{"compound": "ordered Sc₀.₃₇₅In₀.₃₇₅Ga₀.₂₅N", "space_group": "P2/m", "system": "+2.4% equibiaxial strain in (010)", "method": "PET-OMat-S+D3(BJ) (machine-learned potential)", "volume [Å³ per atom]": 11.8}
{"compound": "Cs₄InF₅", "space_group": "I4", "method": "r2SCAN", "hole mass (harmonic mean over directions) [m_e]": 2.676}